DFT results

Nb3WCN2 (space group Imm2) by MS-B86bl (remark: doubtful: it includes the strain energy of another functional's geometry) -> formation energy -0.59 eV/atom
rhombohedral K$_2$BaSnI$_6$ (space group R3, rhombohedral), +0.8% uniaxial strain along [11-20] by MACE-MPA-0 (machine-learned potential) -> energy relative to the unstrained cell 0.103 meV/atom, uniaxial stress, positive in tension 0.081 GPa
trigonal MgHg$_2$SSe$_2$ (space group P3m1, trigonal) by WC -> volume 21.1 Å³/atom
orthorhombic CoBiTe (space group Pmn2$_1$, orthorhombic) by PBEsol -> lowest optical phonon at the zone centre (negative if imaginary) 81.07 cm⁻¹